Compound & Space group & Method & Result \\
\hline
hexagonal Zr$_{6}$Re$_{6}$AlSi$_{5}$ & P$\bar{6}$ & r2SCAN & density 10.44 g/cm³; energy above competing phases 25 meV/atom; cohesive energy 6.67 eV/atom; states at Fermi level 0.37 per eV per atom \\
Pnma Ir$_{2}$Si(001) on top of Pnma Ca$_{2}$GeO$_{4}$(010) & - & r2SCAN+rVV10 & shortest distance across 1.74 Å; interface dipole 2.04 eV \\
Im$\bar{3}$m W(110) on top of P$\bar{6}$m2 LiPd(10$\bar{1}$1) & - & r2SCAN+rVV10 & work of separation 3.41 J/m²; shortest distance across 2.58 Å; contact potential 1.20 eV \\
Pm$\bar{3}$m NiAl(110) on top of Fm$\bar{3}$m Cu(110) & - & r2SCAN+rVV10 & work of separation 3.12 J/m²; shortest distance across 2.37 Å; contact potential 0.396 eV \\
tetragonal Be$_{2}$SiC$_{2}$ & P4$_{2}$/nmc & HSE06 & calculated band gap 1.68 eV \\
I4/mmm NbPd$_{3}$(101) on top of P6$_{3}$/mmc BN(0001) & - & r2SCAN+rVV10 & shortest distance across 2.29 Å; interface dipole 0.545 eV \\
Pnma GeSe(001) on top of R$\bar{3}$m Sb$_{2}$Te$_{3}$(0001) & - & r2SCAN+rVV10 & work of separation 0.256 J/m²; shortest distance across 3.22 Å; interface dipole 0.0732 eV \\
R$\bar{3}$c Al$_{2}$O$_{3}$(0001) on top of P$\bar{6}$m2 InSe(0001) & - & r2SCAN+rVV10 & work of separation 0.390 J/m²; shortest distance across 2.84 Å; interface dipole 0.324 eV \\